First-principles data

At the DFT (PBEsol) level, Mg2ZrO4 (Imma) shows an ε_s of 13.9.
According to DFT (PBEsol), NaHI2 (I4/mcm) has an ε_s of 17.3.
At the DFT (PBEsol) level, ordered NaSe0.5S0.5 (P6_3mc) (remark: doubtful) shows an ε_s of 8.9.
At the DFT (r2SCAN) level, PbK2SSe (P2_1/m) shows an ε_s of 9.3.